Calculated properties

amorphous InGaZnO4 bearing 6.9 OH groups per square nanometer, Mo atom (in a molecule with no bond to the surface; bonded to 6 C) of intact adsorbed Mo(CO)6, at a coverage of 0.86/nm² | HSE06 ΔSCF on r2SCAN+rVV10 geometries (remark: its lab check passed, but had no case like this; one small patch, and a learned potential made the glass; the surface is metastable, as it has a lower form; its calibration, in a metal, may not carry over; less sure for a transition metal in a compound) | Mo 3d5/2 binding energy (referenced to the vacuum level of the adsorbate-free surface, calibrated to one measured line) 233.72 eV
reaction Co(acac)3(g) + 2 SiH3CH3(g) → CoSi2(s) + 11/5 CH2CCCCH2(g) + 6 CO(g) + 121/10 H2(g), acac: acetylacetonate | ωB97M(2) with measured sublimation enthalpies and rev-vdW-DF2's formation energy of the solid (remark: the same calculation in ωB97M-V missed its lab check) | 298 K reaction enthalpy 16.03 eV
aqueous-phase scission of the tungsten–oxygen bond in WO2(OH)-OWO2OH (a molecular model for WO3) by the HF2⁻ ion, 3 additional explicit water molecules, 1 M etchant, pathway in which the metal first binds the incoming group | PBE0-D3(BJ)/SMD//B3LYP-D4 (remark: this method missed its lab check; the change with temperature is unreliable; the metal has fewer neighbors than in many solids, so may react far more easily than its film; the metal may hold too few waters; ωB97M-V's barriers on metals are below measured ones; forms with a further bridge, which can be much lower, were left out) | log10 of the Eyring rate constant per bond (s⁻¹) at 80 °C and 1 M etchant 5.5
reaction of Pt(CH2CHCH2)2 with HI to form Pt(CH2CHCH2)I and CH3CHCH2 in the gas phase | PBE0-D3(BJ)//ωB97X-D3(BJ) (remark: the same calculation in ωB97M-V missed its lab check on activation energies) | enthalpy of the singlet transition state for step 2 of 2 relative to the separated reactants at 298 K -5.1 kJ mol⁻¹
dissociation of adsorbed Ta(CH3OH)(CH3O)2N to adsorbed Ta(CH3O)2N and CH3OH on N-terminated ε-TaN(10-11) | rev-vdW-DF2 (remark: this method missed its lab check; the barrier may be too low, as DFT didn't follow the whole path) | reaction barrier measured from the adsorbed reactant 0.29 eV
Ir(111)-(2×2) with 0.25 ML of O in fcc sites, Ir atom (bonded to 5 C, and to O and 3 Ir of the surface) of intact adsorbed (1,3-cyclohexadiene)(methylcyclopentadienyl)iridium, at a coverage of 0.98/nm² | r2SCAN on r2SCAN+rVV10 geometries (remark: partly dissociated, with a bond stretched by over 18%; a bond of the surface opens) | Ir Bader charge (ground state) 0.55 e | QTAIM charge of Ir in the presence of the core hole, including the hole's charge 0.37 e | adsorbate's uptake of Bader electrons in response to core ionisation (overstates the charge transfer) 1.00
CH3N(CH3)CH2CH2NCH2/Ni2Al3(10-11) (Al-terminated) | rev-vdW-DF2 (remark: this method missed its lab check on binding energies) | harmonic ΔG_ads at 200 °C, 10 Pa -1.55 eV | harmonic ΔG_ads at 300 °C, 10 Pa -1.22 eV | harmonic ΔG_ads at 400 °C, 10 Pa -0.90 eV
polar orthorhombic (Pca21) ZrO2 with Sc on 12.5% of the cation sites and W on 6.25% of the cation sites, stress-free, one quasi-random Zr26Sc4W2O64 cell | DFT-LDA | mean static dielectric constant at fixed strain 25.6 | static dielectric tensor component ε_11 at fixed strain, with 1 along the long axis a 21.8 | strain-clamped static dielectric constant ε_bb 28.0 | clamped static relative permittivity along the polar axis c 27.1
Al1 As8 Ga7 (space group F-43m, no. 216), Ta replacing Al (Ta_Al), ordered alloy, chemical potentials referenced to the elemental phases | r2SCAN with HSE06 band edges (remark: not checked against measurements) | defect formation enthalpy with the Fermi energy at midgap 2.61 eV | most stable charge state with the Fermi level at midgap 0.00 e
GaSb (F-43m) at a substitutional O doping level of 2.7×10²⁰ cm⁻³ (Sb-site dopant fraction x = 1.56%), supercell with periodic neutral dopants, lattice constants from r2SCAN+rVV10 for the undoped host, 3m site, no spin-orbit | LAK on r2SCAN geometries (remark: not checked against measurements; another form is close in energy, and other methods may prefer it) | calculated average energy of the dopant-induced band in the gap above E_v 0.47 eV | calculated onset of the in-gap impurity band (VBM set to zero) 0.00 eV | calculated top of the impurity band in the band gap, measured from the valence band maximum 0.61 eV | in-gap impurity band filling 50 % | percentage oxygen character of the dopant-induced band in the gap 5 % | weight of the in-gap impurity band on the neighbors of O 27 %
cubic yttria, Sb replacing Y (Sb_Y), charge +1, spin 1/2, on the Y site with 6 O at a mean 2.28 Å, about C3 symmetry, nucleus: O with 1 Sb at 2.22 Å and 3 Y at 2.29 to 2.35 Å, 2.22 Å from the atom with the most spin, mean of 3 alike | DD-PBE0 on HSE06 geometries (remark: this charge is never the stable one) | ¹⁷O hyperfine coupling (A_xx + A_yy + A_zz)/3 -80.1 MHz | axial component of the ¹⁷O hyperfine tensor, (A∥ − A_iso)/2 -17.9 MHz | ¹⁷O quadrupole coupling constant -3.95 MHz | Voronoi atomic spin population ρ 0.120 electrons
reaction of SiH3Br with H2 to form SiH4 and HBr in the gas phase | transition-state theory with Eckart tunneling on r2SCAN-D4//ωB97X-D3(BJ) (remark: the same calculation in ωB97M-V missed its lab check on rates) | log₁₀ of the rate coefficient in cm³ molecule⁻¹ s⁻¹ at 100 °C in the high-pressure limit -40.6 | log₁₀ of the rate coefficient in cm³ molecule⁻¹ s⁻¹ at 200 °C in the high-pressure limit -34.4 | log₁₀ of the rate coefficient in cm³ molecule⁻¹ s⁻¹ at 300 °C in the high-pressure limit -30.4 | log₁₀ of the rate coefficient in cm³ molecule⁻¹ s⁻¹ at 400 °C in the high-pressure limit -27.5
Si(100)-(2×1), with one OH and one H on each dimer, and every OH on the same side of the row, reaction O-H* + O-SiH(NMe2)2* → (O)2SiH(NMe2)* + HNMe2 (later ligand exchange; following O-H* + SiH(NMe2)3 → O-SiH(NMe2)2* + HNMe2; the grafted Si is bonded to one O of the surface), 1.18 nm² cell | HSE06-D3(BJ)//r2SCAN+rVV10 (remark: its k-points omit Γ, so the gap may be too wide) | calculated gap between the highest occupied and lowest unoccupied levels of the unreacted thin slab (surface states included) 1.99 eV | vacuum-aligned highest occupied eigenvalue of the initial slab -4.82 eV | slab LUMO energy relative to vacuum before the reaction step -2.84 eV | calculated E_gap (thin slab, incl. surface states, TS) 1.94 eV
amorphous La2Si2O7, one Kr atom, at one cell's bottleneck, centred 1.75 Å from the nearest atom of the undisturbed glass, closest contact Kr to O 2.71 Å | PBE0-D3(BJ) on r2SCAN+rVV10 geometries (remark: not checked against measurements; a learned potential made the glass; bonds of the glass change; what the saddle joins is unconfirmed; one of the path's saddles is unconfirmed, so the barrier may be too low; a lower path may be missing) | activation energy for permeation, from the gas phase to the top of the easiest path through the glass 3.43 eV | energy barrier for diffusion along the easiest path through the glass (highest point minus lowest-energy site) 2.74 eV
hydroxylated α-Al2O3(0001) surface with 15.3 bridging OH groups per nm², band of the O-H stretch of OH bonded to two Al (the higher in wavenumber of 2 such; 3 modes per cell) at the reacting site before the step O-H* + Si(nPr)Cl3 → O-Si(nPr)Cl2* + HCl, 1.4 nm² per periodic cell | DFT (PBEsol) | average length of the stretching bonds 0.968 Å
Ti_Hf in a stack of (010)-oriented m-HfO2 between (110)-oriented Mo electrodes, interface 1, 2.6 Å from the electrode's outermost plane, site bonded to 1 Mo and 5 O, 9.4×10¹³ /cm² | HSE06 hybrid DFT (remark: one site in one model; a hybrid's energy for a metal is a doubtful reference; not checked against measurements) | formation energy (E_F = electrode Fermi level, μ_Ti and μ_Hf from hcp Ti and hcp Hf) 0.82 eV
orthorhombic MgZnO2 (Pmc2₁) doped with Ga at 3.12% of the Mg sites, i.e. 6.6×10²⁰ Ga per cm³, atomically ordered alloy, neutral dopants on a regular lattice, r2SCAN cell of the dopant-free crystal, SOC off | TASK on r2SCAN geometries (remark: not checked against measurements) | rigid-band Fermi level above the CBM of the pristine host at the same electron density 0.687 eV | DOS(E_F) of the pristine host under equivalent rigid-band electron doping 1.6e+21 per eV per cm³
the reaction Ni(Me-amd)2* → Ni(CH3NC(CH3)NCH2)(Me-amd)* + H* on Ni(111), Me-amd: N,N'-dimethylacetamidinate | RPBE//rev-vdW-DF2 | transition-state energy relative to the gas-phase reactant 1.04 eV
molybdenum (Mo) (space group Im-3m, no. 229), (100) cleavage through a layer of substitutional Pd on Mo sites, 2.52 Pd atoms/nm² (1 per 4 primitive surface cells), charge-neutral supercell, cleaved between atomic layers 1.58 Å apart | r2SCAN meta-GGA (remark: r2SCAN probably overstates the clean faces' magnetism) | max. atomic magnetic moment (rigid opening displacement δ = 2.2 Å) 0.78 μB | maximum atomic moment m_max in the large-separation limit of rigid cleavage 0.86 μB
single Sb adatom on TiN(111) with 1 ML of O occupying the sites of the next N layer | rev-vdW-DF2 (remark: not checked against measurements; an idealized termination) | adsorption energy relative to the free atom (negative = bound) -1.036 eV
Ge(111) with a full layer of H, one on each top Ge atom, etch step (*Ge)GeH2(OH) + H(g) → *Ge• + GeH3(OH)(g) (H• breaking the last Ge-Ge back bond), 1.25 nm² slab cell | rev-vdW-DF2//r2SCAN+rVV10 (remark: r2SCAN+rVV10 missed its lab check on barriers; no saddle was found; semilocal DFT tends to lower or remove radicals' barriers) | overall barrier including desorption (largest rise from any state to a later one) 0.23 eV
aqueous [Cu(C10H8N2)(H2O)2]⁺, distorted tetrahedral, singlet, ligand bound by 2 ring N; ligand, in any protonation state: 2,2′-bipyridine | B3LYP-D4/C-PCM with no outer waters | shortest bond length from Cu to the ligand's ring N 2.060 Å | longest bond length from Cu to the ligand's ring N 2.068 Å | distance from Cu to the nearest coordinated water oxygen 2.143 Å | maximum Cu–O distance to coordinated water 2.169 Å
SiH3SiHSiH3* dissociation into SiH3SiH* + SiH3* on the silicon-terminated (210) surface of TiSi (b < c < a setting) | RPBE//rev-vdW-DF2 (remark: not checked against measurements; an adsorbate has partly split) | reaction energy at infinite separation of the adsorbed species 0.24 eV
free-standing 1H-WSe2 monolayer with one top-face Se monovacancy and a single F atom on the sheet | HSE06-D3(BJ) on r2SCAN+rVV10 geometries (remark: barely checked against measurements) | E_ads at the preferred site (vs. isolated atom, > 0 if bound) 4.04 eV | formation energy at the deepest site with ½ F2 as reference -3.29 eV | ΔE_trap at the deepest site (relative to a pristine-sheet adatom, negative if trapped) -2.79 eV
β-Si3N4(0001) with 6.0 NH2/nm² and 6.0 NH/nm², band of the N-H stretch of weakly hydrogen-bonded NH bonded to Hf and Si (one mode per cell) at the reacting site before the step N-Hf(NH2)(NEtMe)2* + NH3 → N-Hf(NH2)2(NEtMe)* + HNEtMe (earlier: Hf(NEtMe)4 binds at N-H and loses NEtMe as HNEtMe, then NH3 replaces the grafted group's NEtMe with NH2, releasing HNEtMe), 1.5 nm² per periodic cell | DFT (PBEsol) (remark: not checked against measurements) | out-of-plane IR intensity per cell 4.8 km/mol
hexagonal lanthana, N replacing O (N_O), μ_tot(q = +7) = 0 μB, μ_tot(q = +6) = 1 μB, q = +6 in a metastable atomic configuration | DD-r2SCAN + one-dimensional multiphonon theory with HSE06 coupling (remark: it has rearranged away from the named sites; one charge is never the lowest (negative U); an unsure charge correction; from an extrapolated curve; other routes probably dominate; such values missed their lab check badly, and real capture can be far faster) | direct nonradiative multiphonon electron capture cross section at T = 300 K, initial charge state +7 2.7e-16 cm²
single Mg adatom at a triangular-microfacet step edge (B step) on the (111) face of Rh | transition-state theory on r2SCAN+rVV10 with PBEsol's prefactor (remark: this method missed its lab check on barriers; the slab's magnetism may be an artefact; only a scale, as the barrier is under 3 kT) | per-path rate constant for adatom hopping on the terrace at 100 °C 1.4e+11 s⁻¹ | per-path rate constant for adatom hopping on the terrace at 250 °C 3.3e+11 s⁻¹ | per-path rate constant for adatom hopping on the terrace at 400 °C 5.2e+11 s⁻¹
W on the Al site at the coincidence interface between RuAl(110) and Ta-terminated TaN(0001) in the WC structure, substitution at the most compressed Al site, coverage one solute per 1.51 nm², 6 and 10 surface cells matched, relative rotation 24.7°, TaN strained 1.6% and -0.5% | r2SCAN meta-GGA (remark: not checked against measurements; an idealized interface, with no sites tried inside the TaN) | segregation energy relative to a substitutional site in bulk RuAl (negative = favorable segregation) 0.39 eV
cobalt (Co) (space group Fm-3m, no. 225), pair of substitutional manganese (replacing cobalt) and interstitial oxygen atoms, 108 sites, d = 3.09 Å, 3 shared host neighbours, O 6-fold coordinated by Co, parallel magnetic moments | r2SCAN meta-GGA | relaxation volume change ΔV_rel on pairing 0.1 Å³ | maximum displacement d_max of the host atoms 0.17 Å | q_Bader(Mn) 0.49 e | nearest Mn–Co separation 2.49 Å | offset Δr(Mn) from the lattice site 0.06 Å | q_Bader(O) -1.16 e
amorphous Ga-Zn oxide (Ga:Zn = 1:2), O atom (bonded to 1 Ga and 3 Zn; 3.82 Å from the defect) at an O vacancy (charge +2; the missing O was bonded to 1 Ga and 3 Zn; nearest metals Zn at 2.3 Å, Zn at 2.4 Å, Zn at 2.7 Å, Ga at 3.0 Å and Ga at 3.5 Å) | LAK on r2SCAN geometries (remark: such values missed their lab check; a learned potential made the glass) | C_Q(¹⁷O) -1.99 MHz
GaAs (space group F-43m), Au on Ga's site at the As core of the Frank partial of vacancy type, Burgers vector 1/3⟨111⟩, line along ⟨110⟩, fault plane (111), lowest core structure found, one defect per 16.0 Å of line | r2SCAN meta-GGA | shortest bond length of Au at the dislocation core in the 0 charge state 2.44 Å | q_Löwdin(Au) at the dislocation core, defect charge q = 0 0.53 e | lowest-energy site to core center distance (q = 0) 0.7 Å | ΔV/V (Voronoi) of its most favorable site in the clean core (q = 0) 2.6 %
tetragonal germania, Ga replacing Ge (Ga_Ge), charge 0, spin 1/2, about Cs symmetry, nucleus: Ge with 6 O at 1.83 to 1.97 Å, 1.97 Å from the atom with the most spin | HSE06 hybrid DFT (remark: the isotropic part lacks core polarization) | ⁷³Ge principal hyperfine coupling constant of smallest magnitude 6.51 MHz | ⁷³Ge hyperfine principal value A_2 (ordered by magnitude) 6.91 MHz | largest-magnitude principal value of the ⁷³Ge hyperfine tensor 7.48 MHz